Within PET-OMAD-S (machine-learned potential), the Al_{Rh} defect (site 1 of 2) in Rh₃IrO₈ (rhodium iridium oxide) (space group C2/m, No. 12) (sublattice concentration 1/6) is found to have a substitution energy of -4.92 eV.

Au substituting for Pd in Mg2Pd3O8 (space group P63mc) (1 in 6) was studied in r2SCAN meta-GGA (remark: doubtful: it includes the strain energy of another functional's geometry), where its substitution energy equals 1.97 eV.

Within PET-MAD-S 1.6 (machine-learned potential), the Si_{Ga} defect in ordered Ga₀.₂₅Al₀.₇₅As (space group Pm, No. 6) (sublattice concentration 1/4) is found to have a substitution energy of 0.76 eV.

The Ta_{Ti} defect (site 2 of 6) in ordered Zr₀.₄Ti₀.₆ (space group Cm, No. 8) (sublattice concentration 1/18) was studied in r2SCAN meta-GGA (remark: doubtful: it includes the strain energy of another functional's geometry), where its substitution energy equals 0.28 eV.

The Be_{Al} defect (site 1 of 5) in Ga₂Al₅As₅Sb₂ (space group Cm, No. 8) (sublattice concentration 1/15) was studied in DFT (PBEsol) (remark: doubtful), where its substitution energy equals 0.62 eV.

Al substituting for In in InGa3Se4 (space group P3m1) (1 in 4) was studied in MACE-MPA-0+D3(BJ) (machine-learned potential), where its substitution energy equals -0.55 eV.

Within PET-OMat-S (machine-learned potential), Sb substituting for Se (next to 3 W) in WTaSe2Te2 (space group P3m1) (1 in 8) (remark: doubtful: it includes the strain energy of another functional's geometry) is found to have a substitution energy of 1.65 eV.

Within PBEsol+D3(BJ), the Na_{Ca} defect in intermetallic CaLi₂ (space group I4₁/amd, No. 141) (sublattice concentration 1/8) (remark: doubtful: it includes the strain energy of another functional's geometry) is found to have a substitution energy of 0.18 eV.

The B_{C} defect in rocksalt vanadium(IV) carbide (space group Fm-3m, No. 225) (sublattice concentration 1/16) was studied in r2SCAN meta-GGA, where its substitution energy equals 0.29 eV.

Within DFT-LDA, the Bi_{S} defect (site 1 of 3) in ordered SnS₀.₇₅Se₁.₂₅ (space group Pm, No. 6) (sublattice concentration 1/6) (remark: doubtful: it includes the strain energy of another functional's geometry) is found to have a substitution energy of 1.32 eV.

Ag substituting for In in LuAu2In (space group Fm-3m) (1 in 8) was studied in DFT (PBE) (remark: doubtful), where its substitution energy equals 0.29 eV.

The Hg_{Ga} defect (site 1 of 4) in ordered In₀.₂Ga₀.₈As (space group R3m, No. 160) (sublattice concentration 1/16) was studied in r²SCAN+D4 (remark: doubtful: it includes the strain energy of another functional's geometry), where its substitution energy equals 1.68 eV.

The Sb_{Mg} defect in ordered Mg₀.₅Cd₀.₅S₀.₅Se₀.₅ (space group P3m1, No. 156) (sublattice concentration 1/9) was studied in SevenNet-0 (machine-learned potential), where its substitution energy equals 2.69 eV.

Within DFT-LDA, the Si_{P} defect in ordered GaAs₀.₇₅P₀.₂₅ (space group P-43m, No. 215) (sublattice concentration 1/4) (remark: doubtful) is found to have a substitution energy of 1.37 eV.

Within BLYP+D3(BJ), the Tl_{Cd} defect in a sheet of CdI₂ (cadmium diiodide) (sublattice concentration 1/12) (remark: doubtful: it includes the strain energy of another functional's geometry) is found to have a substitution energy of 0.88 eV.

The P_{S} defect in NaCrS₂ (sodium thiochromite) (space group R-3m, No. 166) (biaxial ε∥ = -3% on (0001), doping level 1/14) was studied in DFT (PBEsol), where its substitution energy equals 1.93 eV.

The Ti_{Bi} defect (site 2 of 2) in a sheet of GeBi₂Te₄ (sublattice concentration 1/8) was studied in r2SCAN meta-GGA (remark: doubtful: it includes the strain energy of another functional's geometry), where its substitution energy equals -1.10 eV.

Within PET-OMat-S (machine-learned potential), the Sb_{Sn} defect (next to 2 Si and 2 Sn) in ordered Si₀.₅Ge₀.₁₂₅Sn₀.₃₇₅ (space group P2, No. 3) (sublattice concentration 1/12) is found to have a substitution energy of 0.20 eV.

Cd substituting for In in InAlSb2 (space group R3m) (1 in 7) was studied in DFT-LDA (remark: doubtful: it includes the strain energy of another functional's geometry), where its substitution energy equals 0.50 eV.

The P_{C} defect in Ti₂CN (space group R-3m, No. 166) (sublattice concentration 1/7) was studied in DFT (PBEsol), where its substitution energy equals 1.61 eV.

Within r2SCAN meta-GGA, the Si_{In} defect in ordered Ga₀.₅In₀.₅N (space group R-3m, No. 166) (sublattice concentration 1/7) (remark: doubtful: it includes the strain energy of another functional's geometry) is found to have a substitution energy of -0.82 eV.

Within r2SCAN meta-GGA, the In_{Cd} defect in CdAs₂ (cadmium diarsenide) (space group I4₁22, No. 98) (sublattice concentration 1/8) is found to have a substitution energy of 0.36 eV.

Within rev-vdW-DF2, the Pt_{Ru} defect in LaRu₂Al₂B (lanthanum ruthenium aluminum boride) (space group P4/mmm, No. 123) (sublattice concentration 1/8) (remark: doubtful: it includes the strain energy of another functional's geometry) is found to have a substitution energy of -0.27 eV.

Within vdW-DF2, the Se_{S} defect in ZnGaPS (space group R3m, No. 160) (sublattice concentration 1/7) (remark: doubtful: it includes the strain energy of another functional's geometry) is found to have a substitution energy of 0.57 eV.

The As_{Te} defect (4-fold site) in NaAlTe₂ (sodium aluminum telluride) (space group Amm2, No. 38) (sublattice concentration 1/18) was studied in PBE+D3(BJ), where its substitution energy equals 0.49 eV.

Within r²SCAN+rVV10, the Pb_{Al} defect (next to 9 Al, 2 Mo and 3 Ru) in intermetallic MoRuAl₄ (space group Cmmm, No. 65) (sublattice concentration 1/24) (remark: doubtful: it includes the strain energy of another functional's geometry) is found to have a substitution energy of 1.94 eV.

The Al_{Hg} defect in HgZn₂SeTe₂ (space group Cm, No. 8) (biaxially strained by +4.5% in the ordered crystal's own (10-10) plane, 1 out of 4) was studied in r2SCAN meta-GGA, where its substitution energy equals -0.45 eV.

Within PET-MAD-S 1.6 (machine-learned potential), K substituting for Rb in vacancy-ordered double perovskite Rb2SnBr6 (1 in 8) is found to have a substitution energy of 0.20 eV.

The Bi_{Sn} defect (site 2 of 2) in ordered Mg₀.₅Zn₀.₅SnO₃ (space group R3, No. 146) (sublattice concentration 1/8) was studied in PET-OMat-S (machine-learned potential), where its substitution energy equals 2.64 eV.

Within r2SCAN meta-GGA, Zn substituting for Al (site 1 of 3) in Al3GaO6 (space group Cm) (1 in 9) (remark: doubtful: it includes the strain energy of another functional's geometry) is found to have a substitution energy of 6.38 eV.

Within r²SCAN+D3(BJ), the Fe_{W} defect in ordered W₀.₅Mo₀.₅SSe (space group P-3m1, No. 164) (sublattice concentration 1/6) is found to have a substitution energy of 2.71 eV.

The Pb_{Ta} defect in HfTaMoSi₆ (hafnium tantalum molybdenum silicide) (space group P2, No. 3) (sublattice concentration 1/4) was studied in DFT (PBEsol), where its substitution energy equals 6.01 eV.